Compound & Symmetry & Functional & Result \\
\hline
TaWGe & P4/nmm & BEEF-vdW & electronic density of states near the Fermi level (within about 0.2 eV) 0.690 states/eV per atom \\
Ir1 Mo1 Pt1 W1 & Pmmm, no. 47 & HISS & electronic density of states near the Fermi level (within about 0.2 eV) 0.357 states/eV per atom; average v$_F$ 6.907 10⁵ m/s \\